First-principles data

At the HSE06 level, Ta on the Al site (Ta_Al) in chalcopyrite AgAlTe2 (1 in 8) shows a calculated largest Eg near the Fermi energy of 1.153 eV, a calculated ε(lowest unoccupied) − ε(highest occupied) of 1.153 eV, a net magnetic moment of the simulation cell (spin only) of 2 μB and a maximum local spin moment of 1.335 μB. When undoped AgAlTe2 (chalcopyrite, I-42d) is measured, the band gap is 2.27 eV (300 K).
According to r²SCAN+rVV10, monoclinic Hf2 S4 Se2 V1 (C2/m, monoclinic) has a magnetic moment per atom of 0.11 μ_B/atom.
According to WC, monoclinic Cu1 Ni1 (C2/m, monoclinic) has a magnetic moment per atom of 0.09 μ_B/atom.
At the PET-MAD-S 1.6 (machine-learned potential) level, LaYGeSe (R3m) shows a bulk modulus K of 58 GPa.